First-principles data

When the gas-phase electron-impact dissociative ionization e + Ni(NH₂)₂ → Ni(NH₂)⁺ + NH₂ + 2e is calculated with ωB97M-V//ωB97X-D3(BJ) (remark: not checked against measurements), the thermochemical threshold energy at 0 K is 10.87 eV. We ran r2SCAN on HSE06 geometries on Sc on Si's site in α-quartz SiO2 (space group P3221) (charge +1, spin 1, about C1 symmetry, nucleus: Sc with 5 O at 1.85 to 2.32 Å, part of the defect, 3.27 Å from the atom with the most spin) (remark: transition-metal guests' couplings missed their lab check; a lower, rearranged state exists) and found that its isotropic ⁴⁵Sc hyperfine coupling a is -10.1 MHz and its axial ⁴⁵Sc hyperfine coupling b (A∥ = a + 2b) is -0.18 MHz. When L12 TiIr3 (space group Pm-3m) (averaged over orientations, single crystal with fully diffuse surfaces) is calculated with PBEsol + a Boltzmann size-effect model (remark: not checked against measurements; its bulk resistivity comes from a calculation that missed its lab check), the thin-film resistivity at 295 K (5 nm thick) is 19.1 μΩ cm, the thin-film resistivity at 295 K (10 nm thick) is 15.2 μΩ cm, the thin-film resistivity at 295 K (20 nm thick) is 13.2 μΩ cm and the thin-film resistivity at 295 K (50 nm thick) is 12.0 μΩ cm. When Ti substituting for Al at the Σ5 (310)[001] symmetric tilt grain boundary in CsCl-type RuAl (1.18 solute atoms per nm²) is calculated with r2SCAN + Landauer transport (remark: this method missed its lab check on pure metals' clean boundaries; the solute hardly binds there; the solute's site lies off the boundary plane; may not be converged), the specific resistance added to the clean boundary's is 0.030 fΩ m², the specific resistance is 2.42 fΩ m², the mean electron reflection probability is 76.0 % and the Landauer conductance per area is 0.3141 ×10¹⁵ S/m². We ran HSE06 on r2SCAN geometries on an O atom (bonded to 3 In and 1 Ga at 2.09 to 2.24 Å) in amorphous In-Ga-Zn-O (In:Ga:Zn = 10:1:1) (defect-free quenched configuration #4) (remark: such values missed their lab check; a learned potential made the glass; the sign means little, as η is near 1) and found that its quadrupole coupling C_Q of ¹⁷O is 2.15 MHz. When Sn on Ga's site next to interstitial H in InGaZnO4 (space group P2/m) (with its cations ordered, net spin 1 μB at charge +1 and 0 μB at charge 0, in a metastable form at charge 0) is calculated with HISS (remark: one charge is never the lowest (negative U); the pair isn't bound at some charges; one vibration describes it poorly; from an extrapolated curve; such barriers missed their lab check, and real ones can be far lower), the Marcus capture barrier (electron capture at charge +1) is 0.05 eV and the Marcus capture barrier (hole capture at charge 0) is 0.49 eV. We ran PBE0-D3(BJ)//ωB97X-D3(BJ) on the process TaH₂F₂(g) + e⁻ → TaHF₂(g) + H⁺(g) + 2e⁻ (remark: not checked against measurements; a ground state's spin is unsure) and found that its thermochemical threshold energy at 0 K is 16.57 eV. We ran PBEsol on r2SCAN geometries on Cu on the N site in AlTi₂N (space group P6₃/mmc) (remark: not checked against measurements) and found that its solution energy (against bulk Cu and N2) is 7.60 eV. We ran a mean-field microkinetic model on rev-vdW-DF2 (worse than guessing on published processes) on thermal ALD of CoAl on Al/Co-terminated CoAl(110) from Co(iPr-dad)2, then Al(CH3)3 (doses: 10 Pa for 2 s then 100 Pa for 10 s, with 5 s purges, iPr-dad: 1,4-diisopropyl-1,4-diazabutadiene) (remark: this model missed its lab check; the model has no sink for the precursor's carbon, so any that stays limits growth; no growth of CoAl, with solid C favoured; that may be false, as this functional puts deposition too far uphill) and found that its net Al growth per cycle (400 °C) is 0.00 atoms/nm² and its net Co growth per cycle (400 °C) is 0.00 atoms/nm². When a free pair of neutral carbon and sulfur atoms (lowest-energy electronic solution found, head-on encounter, energy as E_CM) is calculated with scalar-relativistic CCSD(T) (remark: not checked against measurements; the basis may hold a barely bound electron too tightly), the distance of closest approach (at 3000 eV) is 0.1729 Å. We ran ωB97M-V/SMD//B3LYP-D4 on the aqueous cleavage of the Ge-Ge bond of GeH2(GeH3)-GeH3 (a cluster model of germanium) by HCl (3 further explicit waters, etchant at 1 mol/L, its parts already together, direct path with no adduct) (remark: this method missed its lab check) and found that its Gibbs energy of the reactant complex relative to the separated reactants (25 °C) is 26.5 kJ/mol, its Gibbs energy of the transition state relative to the separated reactants (Ge-Cl forms, Ge-Ge breaks and 2 H transfers, 25 °C) is 141.7 kJ/mol and its Gibbs energy of the product complex relative to the separated reactants (25 °C) is 11.6 kJ/mol. When decomposition of surface-bound SiI₂ to SiI* and I* on Ru/Si-terminated CsCl-type RuSi (110) is calculated with harmonic transition-state theory on optB88-vdW//rev-vdW-DF2 (remark: the same calculation in rev-vdW-DF2 missed its lab check on barriers), the log10 of the forward rate constant in s⁻¹ (200 °C) is 11.2, the log10 of the forward rate constant in s⁻¹ (300 °C) is 11.4, the log10 of the forward rate constant in s⁻¹ (400 °C) is 11.4, the log10 of the backward rate constant in s⁻¹ (300 °C, per site at unit coverages) is 9.0 and the log10 of the reaction probability per collision from the gas (300 °C) is 0.0. We ran HSE on O-vacancy defect in a-In-Ga-Zn-O of metal composition In:Ga:Zn = 3:2:1 (atomic) (mean over 4 sampled sites with 2 In + 1 Ga around O, Fermi level at the conduction band bottom, relative to ½O₂) (remark: a learned potential made the glass; not checked against measurements) and found that its formation energy (charge +2) is 2.66 eV. We ran r²SCAN on a Ga atom (bonded to 4 O at 1.82 to 1.90 Å) in amorphous In-Ga-Zn-O (In:Ga:Zn = 1:4:1) (defect-free quenched configuration #2) (remark: such values missed their lab check; a learned potential made the glass) and found that its quadrupole coupling C_Q of ⁷¹Ga is 15.5 MHz and its field-gradient asymmetry η is 0.72. When the CpMo(CO)3H/purge/NH₃/purge/H₂/purge sequence for thermal ALD of Mo on Mo(110) (doses: 10 Pa for 2 s then 100 Pa for 10 s then 100 Pa for 10 s, with 5 s purges) is calculated with a mean-field microkinetic model on r2SCAN+rVV10//rev-vdW-DF2 (worse than guessing on published processes) (remark: this model missed its lab check; the model has no sink for the precursor's carbon, so any that stays limits growth; self-limited growth, with solid MoC favoured), the net Mo growth per cycle (400 °C) is 0.15 atoms/nm². When the reaction Hf* + 4 F* + 3 HNMe2(g) → Hf vacancy + HfF(NMe2)3(g) + 3 HF(g) at a top Hf atom (originally bonded to already come out onto the surface, 6.3 Å from its site, and has 6 F) on fluorinated monoclinic HfO2(-111), with 18.3 F per nm² (in a rebuilt form of the surface, 1.31 nm² cell) is calculated with RPBE//r2SCAN+rVV10 (remark: r2SCAN+rVV10 missed its lab check on which materials etch; the surface has many rebuilt forms, and lower ones may exist; the surface is metastable, as it has a lower form), the overall reaction energy per atom removed is 4.80 eV. We ran rev-vdW-DF2 on CH₃C(CH)(CH₃)NH₂* → CH₃C(C)(CH₃)NH₂* + H* on Co(0001) and found that its C-H distance in the transition state (breaking bond) is 1.62 Å, its magnitude of the transition state's imaginary frequency (rigid slab) is 697 cm-1, its net Bader charge on the adsorbate in the transition state is -0.45 e and its zero-point correction to the forward barrier is -0.12 eV. When the etch step H2O2(g) → H2O (near the surface, with no covalent bond to it) + O (on a further Si and a further H), with the surface's Si-H parted (the first reaction of H2O2 near the Si-Si back bond of (*Si)Si(OH)3; once the site has reacted with 2 H2O) on Si(111), with one H on each top Si atom (1.15 nm² cell) is calculated with transition-state theory on HSE06-D3(BJ)//r2SCAN+rVV10 with a ωB97M-V cluster correction (remark: r2SCAN+rVV10 missed its lab check on barriers; another bond may react more easily), the log10 of the rate of crossing the barrier in s⁻¹ (from the gas at 1 Torr, per free site, 25 °C) is -13.7, the log10 of the rate of crossing the barrier in s⁻¹ (from the gas at 1 Torr, per free site, 250 °C) is -7.4, the log10 of the rate of crossing the barrier in s⁻¹ (from the gas at 1 Torr, per free site, 600 °C) is -3.9, the log10 of the rate constant of crossing the barrier in s⁻¹ (from the adsorbed state, 25 °C) is -10.9, the log10 of the rate constant of crossing the barrier in s⁻¹ (from the adsorbed state, 250 °C) is -1.0 and the log10 of the rate constant of crossing the barrier in s⁻¹ (from the adsorbed state, 600 °C) is 4.2. We ran optB88-vdW//rev-vdW-DF2 on the elementary step CH₃CH₂CH₂* → CH₃CH₂CH* + H* on the N-terminated (101̄1) surface of ε-phase TaN (remark: the same calculation in rev-vdW-DF2 missed its lab check) and found that its activation barrier from the adsorbed reactant is 0.82 eV. We ran CCSD(T)//ωB97X-D3(BJ) on gaseous ReF3 (name: rhenium trifluoride) (remark: not checked against measurements) and found that its vertical ionization energy is 9.02 eV, its adiabatic ionization energy is 8.96 eV, its vertical electron affinity is 0.98 eV, its adiabatic electron affinity is 1.97 eV and its anion vertical detachment energy is 2.26 eV. When the reaction C4H10O3P* + H2 → BuPO3H2 + H* at a full inhibitor layer of butylphosphonic acid (bound by BuPO3H2 → PC4H10O3* + ½ H2; 5.4 per nm²) on W (110), bare (1.48 nm² supercell, gas pressure 10 Pa) is calculated with transition-state theory on optB88-vdW//r2SCAN+rVV10 (remark: r2SCAN+rVV10 missed its lab check on layers' densities and losses), the Arrhenius activation energy of the reaction from the adsorbed state (250 °C) is 1.38 eV, the log10 of the rate constant of the reaction from the adsorbed state in s⁻¹ (250 °C) is -0.3, the log10 of the reverse rate constant in s⁻¹ (250 °C) is 9.6, the Arrhenius activation energy of desorption of the gaseous product (250 °C) is 1.80 eV, the log10 of the rate constant of desorption of the gaseous product in s⁻¹ (250 °C) is 4.9 and the log10 of the reaction probability per collision (250 °C) is -22.3. We ran RPBE//rev-vdW-DF2 on the C₆H₆* adlayer on TiSi(210) (Si termination, b < c < a) (1.95 nm² surface supercell) (remark: not checked against measurements) and found that its mean adsorption energy per adsorbate (negative if bound) (4.1 per nm²) is 0.33 eV. When the reaction O-H* + RuCp2 → O-Ru(C5H5)* + CpH (RuCp2 = bis(cyclopentadienyl)ruthenium) on amorphous HfO2 with 6.7 OH per nm² (1.19 nm² cell, gas at 10 Pa) is calculated with transition-state theory on r2SCAN+rVV10 (remark: this method missed its lab check on sticking probabilities; one patch of a glass that a learned potential made), the log10 of the net rate per site in s⁻¹, ignoring competing reactions (150 °C) is -13.9, the log10 of the net rate per site in s⁻¹, ignoring competing reactions (250 °C) is -11.1, the log10 of the net rate per site in s⁻¹, ignoring competing reactions (350 °C) is -9.3 and the log10 of the net rate per site in s⁻¹, ignoring competing reactions (450 °C) is -8.1. When a Ga atom (with a share of the trapped electrons; neighbours O at 1.84, 1.86 and 1.89 Å; nearest metal In at 2.67 Å; 4.7 Å from the defect) at interstitial H (charge -1; as a hydroxyl; nearest metals Ga at 2.4 Å, In at 2.5 Å, Ga at 3.0 Å, In at 3.3 Å and Ga at 3.3 Å) in amorphous In-Ga-Zn oxide (In:Ga:Zn = 1:2:1) is calculated with LAK on r2SCAN geometries (remark: such values missed their lab check; a learned potential made the glass; metals trap two of the electrons, and in HSE06 such forms are almost never as stable as charge +1; includes a lasting rearrangement of the glass), the quadrupole coupling C_Q of ⁷¹Ga is -8.6 MHz and the field-gradient asymmetry η is 0.66. We ran HSE06+rVV10 on r2SCAN+rVV10 geometries on one manganese atom on free-standing graphene with a six-atom hole (one ring) whose 6 rim atoms each carry one fluorine atom (remark: not checked against measurements; the top is a crossing of two electronic states; a trap on the path costs more to leave) and found that its barrier to pass through the sheet from where it lands is 1.16 eV. We ran HSE06 on r2SCAN+rVV10 geometries on beryllium- and hafnium-codoped wurtzite AlN, with 16.7% and 16.7% of cation sites occupied, respectively (σ = 0, Al₃₂Be₈Hf₈N₄₈ SQS (one configuration), lowest path found for P reversal of 48 f.u., no constraint on the path) (remark: not checked against measurements) and found that its switching barrier is 37.3 meV per formula unit. When SiCl₂F₂* on Si-terminated Mo₃Si(110) is calculated with optB88-vdW//rev-vdW-DF2 (remark: the same calculation in rev-vdW-DF2 missed its lab check), the adsorption energy (negative if bound) is -0.44 eV and the formation energy (against HF(g), SiH4(g), HCl(g) and H2(g)) is -4.73 eV. We ran PBE0-D3(BJ)//ωB97X-D3(BJ) on the gas-phase DEA reaction SiHBr + e⁻ → SiBr + H⁻ (remark: not checked against measurements) and found that its thermochemical threshold energy at 0 K is 2.34 eV. When the reaction Mo(cyclo[CCHCHCHCH])(Cp)* → Mo(Cp)* + cyclo[CCHCHCHCH]* on Si-terminated tetragonal MoSi2(112) is calculated with harmonic transition-state theory on rev-vdW-DF2 (remark: this method missed its lab check on barriers), the log10 of the forward rate constant in s⁻¹ (200 °C) is 8.0, the log10 of the forward rate constant in s⁻¹ (300 °C) is 9.1, the log10 of the forward rate constant in s⁻¹ (400 °C) is 9.8 and the log10 of the backward rate constant in s⁻¹ (300 °C, per site at unit coverages) is -0.1. We ran PBEsol (partly with r2SCAN force constants) + T-matrix and Boltzmann transport on an interstitial H atom in bromellite (BeO) (1E20 defects/cc, defect charge +1, free-carrier scattering off) (remark: the same calculation in r2SCAN missed its lab check on dopants that give free carriers; the defect's scattering is probably a little low; rough, as an atom is too loosely held to be harmonic) and found that its mean phonon-defect scattering rate from the force-constant change alone (3 THz) is 59 ns⁻¹, its mean phonon-defect scattering rate from the force-constant change alone (4 THz) is 450 ns⁻¹, its mean phonon-defect scattering rate from the force-constant change alone (6 THz) is 140 ns⁻¹, its mean phonon-defect scattering rate from the force-constant change alone (8 THz) is 69 ns⁻¹, its mean phonon-defect scattering rate from the force-constant change alone (12 THz) is 83 ns⁻¹ and its mean phonon-defect scattering rate from the force-constant change alone (16 THz) is 130 ns⁻¹. When wurtzite Zn0.67Mg0.33O with Be on 8.33% of the cation sites (stress-free, one quasi-random Zn28Mg16Be4O48 cell, lowest unconstrained path found for polarization reversal in 48 formula units) is calculated with r²SCAN (remark: not checked against measurements), the switching barrier is 48.2 meV per formula unit. We ran HSE06 + Boltzmann transport with a constant mean free path on NiSc₂ (space group Fd3̄m) (geometry optimized at the r²SCAN level) (remark: not checked against measurements) and found that its transverse orbital magnetoresistance Δρ/ρ (averaged over three axes, with field times mean free path at 100 T nm) is 1.9 %, its transverse orbital magnetoresistance Δρ/ρ (averaged over three axes, with field times mean free path at 1000 T nm) is 37 %, its longitudinal orbital magnetoresistance Δρ/ρ (averaged over three axes, with field times mean free path at 100 T nm) is 1.1 % and its longitudinal orbital magnetoresistance Δρ/ρ (averaged over three axes, with field times mean free path at 1000 T nm) is 17 %.